First-principles data

[the Boltzmann equation for a metal (r2SCAN, scaled by Ziman's formula, with PBEsol's spin-orbit correction)] Sc-Os-Zn compound Sc5OsZn4 (space group P4/mmm, No. 123): Ziman resistivity ρe-ph at T = 77 K (r²SCAN plus SOC correction, if any) = 4.09 μΩ-cm
[the Boltzmann equation for a metal (r2SCAN, scaled by Ziman's formula, with PBEsol's spin-orbit correction)] hafnium niobium carbide (Hf3NbC4) (space group R-3m, No. 166): Ziman resistivity ρe-ph at T = 77 K (r²SCAN plus SOC correction, if any) = 3.60 μΩ-cm
[the Boltzmann equation for a metal (r2SCAN, scaled by Ziman's formula, with PBEsol's spin-orbit correction)] Sc3MgIr2 (space group P-3m1), spin-orbit: if heavy: Ziman resistivity ρe-ph at T = 77 K (r²SCAN plus SOC correction, if any) = 2.38 μΩ-cm
[the Boltzmann equation for a metal (r2SCAN, scaled by Ziman's formula, with PBEsol's spin-orbit correction)] Pd-Hg-Zn compound Pd5HgZn2 (space group I4/mmm, No. 139): Ziman resistivity ρe-ph at T = 77 K (r²SCAN plus SOC correction, if any) = 1.56 μΩ-cm
[the Boltzmann equation for a metal (r2SCAN, scaled by Ziman's formula, with PBEsol's spin-orbit correction)] ZrTaNi6 (space group P-6m2): Ziman resistivity ρe-ph at T = 77 K (r²SCAN plus SOC correction, if any) = 3.44 μΩ-cm